{"compound": "Sr3Ga2GeSi", "space_group": "No. 44", "method": "r2SCAN", "DOS(E_F) [per eV per atom]": 0.27}
{"compound": "YAu3Si2", "space_group": "C2/m", "method": "r2SCAN", "DOS(E_F) [per eV per atom]": 0.32}
{"compound": "In2Ga4Bi", "space_group": "No. 10", "method": "r2SCAN", "DOS(E_F) [per eV per atom]": 0.40}
{"compound": "Rb2PaUTe4", "space_group": "No. 10", "method": "r2SCAN+rVV10", "DOS(E_F) [per eV per atom]": 0.29}
{"compound": "Y2CoRh", "space_group": "No. 38", "method": "r2SCAN", "DOS(E_F) [per eV per atom]": 0.35}
{"compound": "YCuGa3", "space_group": "No. 107", "method": "r2SCAN", "DOS(E_F) [per eV per atom]": 0.24}
{"compound": "orthorhombic EuNbO3", "method": "r2SCAN", "DOS(E_F) [per eV per atom]": 0.33}
{"compound": "CrIr5P", "space_group": "P4/mmm", "method": "r2SCAN", "DOS(E_F) [per eV per atom]": 0.53}
{"compound": "BaPdAgGe2", "space_group": "No. 119", "method": "r2SCAN", "DOS(E_F) [per eV per atom]": 0.47}
{"compound": "AgMn2Cl6", "space_group": "P-31m", "method": "r2SCAN+U", "DOS(E_F) [per eV per atom]": 0.50}
{"compound": "Fe5Rh4Pd", "space_group": "P4/mmm", "method": "r2SCAN", "DOS(E_F) [per eV per atom]": 0.90}
{"compound": "Rh3Zn2Ga", "space_group": "No. 123", "method": "r2SCAN", "DOS(E_F) [per eV per atom]": 0.33}